Within HSE06, Pd$_{6}$CuBi (P4/mmm, No. 123) is found to have an average DOS within approximately ±0.4 eV of the Fermi level of 0.592 states/eV per atom.
Zr3MoRh2 (P4/mmm) was studied in MS-PBEl, where its average DOS within approximately ±0.4 eV of the Fermi level equals 0.666 states/eV per atom.
A neutral missing Au atom (VAu) (next to 8 Au and 4 Zn) in Au$_{5}$Ag$_{4}$Zn$_{4}$ (P$\bar{1}$, No. 2) (26 atoms per supercell) was studied in GGA-PBEsol, where its average DOS within approximately ±0.4 eV of the Fermi level equals 0.309 states/eV per atom.
Cd on the Mn site (Cd$_\text{Mn}$) in VCr$_{2}$Mn (I4/mmm, No. 139) (1 out of 8) was studied in r²SCAN, where its average DOS within approximately ±0.4 eV of the Fermi level equals 0.704 states/eV per atom.